Q: What does r2SCAN+rVV10 give for a 3-atom tantalum cluster adsorbed on θ-TaN(0001) whose next N sites are all filled by NH (lowest-energy structure found, surface reactions included) (remark: this method missed its lab check; it reacts with the surface, and a lower structure may well be missing; the program warned about an electronic state; the slab's magnetism may be an artefact; an idealized termination)?
A: The energy gain per atom on clustering of isolated adatoms (positive if clustering is favourable) is -0.29 eV, the formation energy per metal atom (reference: bulk metal) is -0.15 eV and the average binding energy per atom of the supported cluster, free-atom reference (positive = bound) is 8.45 eV.

Task: estimate the r2SCAN-D4//ωB97X-D3(BJ) result for the gas-phase dissociation IrCp(CO)(PMe3) → IrCp(PMe3) + CO (remark: not checked against measurements).
Answer: D_0 3.36 eV